First-principles data

At the r²SCAN level, N on C's site next to interstitial N in 4H-SiC [P63mc] (4H polytype, charge +1, Cs symmetry, local vibrational mode: the 5th highest of 5, in a phonon gap) (remark: its lab check passed, but had no case like this) shows a harmonic wavenumber of 646 cm-1. At the r²SCAN level, the recoil ejection of Ga from the surface of bare non-crystalline InGaZnO4 (Ga sitting 1.28 Å below the top atom, 4-fold coordinated to substrate O, kicked straight out along the normal, lateral cell area 1.16 nm², 0 K) (remark: a learned potential made the glass) shows a mean length of its Ga-O bonds to the surface (before the kick) of 1.88 Å, a Bader charge of the kicked Ga (before the kick) of 1.87 e and a mean Bader charge of the O bonded to it (before the kick) of -1.25 e. According to r²SCAN+rVV10//rev-vdW-DF2, the reaction Si3H8* → SiH3SiH2* + SiH3* on Ru/Si-terminated CsCl-type RuSi(110) precovered with 6.2 CO per nm² (0.97 nm² cell) (remark: the same calculation in rev-vdW-DF2 missed its lab check on clean surfaces' barriers; the barrier may be too high, as the path starts above the reactants' lowest state; the saddle has no imaginary mode on a rigid slab; the surface itself rearranges; the clean surface was searched harder than the layer) has an energy of the transition state less that on the clean surface, both relative to the gas of 2.51 eV. According to r²SCAN ΔSCF on r²SCAN+rVV10 geometries, an O atom (in H2O, which has no bond to the surface; bonded to 2 H; accepting an H bond from N, donating an H bond to O) of reacted H2O2 (split into O (on Ti) and H2O (with no bond to the surface)) on TiN(111) with a complete NH monolayer at the would-be N positions (adsorbate coverage of 1.08 per nm²) (remark: its lab check passed, but had no case like this; an idealized termination; other products may be lower; a charge-transfer final state, so the main line may lie higher) has a core-level O 1s binding energy (from the Fermi level, calibrated to one measured line) of 533.19 eV. At the r²SCAN molecular dynamics level, the recoil ejection of CuH from the surface of surface obtained by adding 1.5 H atoms per nm² to bare Cu(111) (outward-normal kick to the whole CuH group incl. shared ligands, 9 Cu-Cu and 2 H-Cu bonds to the surface, Cu 0.96 Å below the highest atom, 0.66 nm² cell, 0 K, single trajectory at 4.856 eV recoil) shows a gain in potential energy (at 13.99 fs) of 0.34 eV, a gain in potential energy (at 29.39 fs) of 0.99 eV, a gain in potential energy (at 44.79 fs) of 1.74 eV, a gain in potential energy (at 62.39 fs) of 2.60 eV, a gain in potential energy (at 82.19 fs) of 3.36 eV and a gain in potential energy (at 110.79 fs) of 4.01 eV. According to LAK on r²SCAN geometries, 4H-SiC (P63mc) with a substitutional O concentration of 3.0×10²¹/cm³ (6.25% of Si lattice sites) (dopants: neutral and periodic, site: quasi-cubic, neighbors: 4 C, lattice: undoped r2SCAN, site symmetry: m, SOC: off) (remark: not checked against measurements; the structure may be peculiar to so small a cell; another form is close in energy, and other methods may prefer it) has a shift on doping of the lowest level into which the conduction band edge splits of 0.004 eV, a spectral weight of the lowest level into which the conduction band edge splits of 24 %, a shift on doping of the second-lowest level into which the conduction band edge splits of 0.244 eV, a spectral weight of the second-lowest level into which the conduction band edge splits of 27 %, a shift on doping of the third-lowest level into which the conduction band edge splits of 0.318 eV and a spectral weight of the third-lowest level into which the conduction band edge splits of 12 %. At the PBEsol on r²SCAN geometries level, niobium diffusion via vacancies in cubic TiRu [#221] (Ti-site substitutional–vacancy pair, vacancy also on the Ti site) (remark: not checked against measurements) shows a solute-vacancy binding energy (positive if they attract) of 0.17 eV. According to RPBE, Al transport along the symmetric Σ13 (510)[001] tilt grain boundary in bcc Mo (remark: the same calculation in r2SCAN missed its lab check) has an energy of the substitutional Al above the most stable state of Al there of 0.00 eV, an energy of the pair of substitutional Al and a vacancy on Mo sites above the most stable state of Al there of 1.07 eV and an energy of the Al interstitial or interstitialcy above the most stable state of Al there of 0.75 eV.